[DFT-PBEsol] zinc-blende boron nitride: bulk modulus = 387 GPa [experiment: bulk modulus = 400 GPa (cubic)]
[rVV10] α-mercury(II) iodide: bulk modulus = 17 GPa [experiment: bulk modulus = 15.08 GPa (tetragonal, 293 K, adiabatic, Hill average of single-crystal elastic constants, ultrasonic pulse)]
[PET-OMAD-S (machine-learned potential)] rock-salt silver(I) bromide, rock-salt (B1) input geometry: bulk modulus = 51 GPa [experiment: bulk modulus = 40.6 GPa (rock salt, 298 K, adiabatic, ultrasonic pulse)]
[EAM (force field)] Fe3Co3Pd2Ni4 (space group Cm, #8): bulk modulus = 153 GPa
[DFT-PBE] MoN (molybdenum mononitride) (space group P6_3/mmc, #194), in the NbN lattice: bulk modulus = 260 GPa [experiment: unstrained MoN (δ, hexagonal): bulk modulus = 345 GPa]
[PBE+D3(BJ)] Al2TeSe (space group R3m): bulk modulus = 28 GPa
[MACE-MPA-0 (machine-learned potential)] CsYOS (space group Pmm2, #25): bulk modulus = 39 GPa
[DFT-PBEsol] TiO2 (titania) (space group P3_121, #152): bulk modulus = 35 GPa [experiment: TiO2 (rutile, P42/mnm): bulk modulus = 213.6 GPa (single crystal, 298 K, isothermal, ultrasonic)]
[MS2] cubic caesium cadmium chloride (space group Pm-3m, #221): bulk modulus = 34 GPa
[Stillinger-Weber (force field)] HgCd5Se2Te4 (space group P3m1): bulk modulus = 46 GPa
[PET-MAD-S 1.6 (machine-learned potential)] CuAl (space group Pm-3m) (remark: doubtful: the cell is unstable against strain in DFT): bulk modulus = 121 GPa
[PET-OMat-S (machine-learned potential)] Nb2W3C2N3 (space group Pm, #6): bulk modulus = 354 GPa
[PBE+D3] NaBiS2 (space group R-3m), at 4.5 GPa: bulk modulus = 62 GPa
[PET-OMat-S (machine-learned potential)] B5Sb3As2 (space group Imm2, #44): bulk modulus = 106 GPa
[MACE-MPA-0 (machine-learned potential)] InBi (space group P63mc): bulk modulus = 33 GPa
[PET-OMat-S (machine-learned potential)] In2BSb3 (space group Imm2, #44): bulk modulus = 49 GPa
[EAM (force field)] TiCu (space group P-6m2) (remark: doubtful: it relaxed to a cell whose proportions differ from the given one's by over 8%): bulk modulus = 97 GPa
[DFT-PBEsol] Sc2InBN4 (space group P4/mmm, #123): bulk modulus = 118 GPa
[DFT (LDA)] CdHg5Te6 (space group C2, #5): bulk modulus = 35 GPa
[MACE-MPA-0 (machine-learned potential)] YScAl2O6 (space group P2_1/c, #14): bulk modulus = 112 GPa
[DFT-PBE] Heusler MnCu2In: bulk modulus = 103 GPa
[r²SCAN+D3(BJ)] purple plague (AuAl2): bulk modulus = 124 GPa
[MACE-MPA-0 (machine-learned potential)] Cd3BiPAs2 (space group P-6m2, #187): bulk modulus = 38 GPa
[DFT-PBE] CsLiCrO4 (space group F-43m): bulk modulus = 34 GPa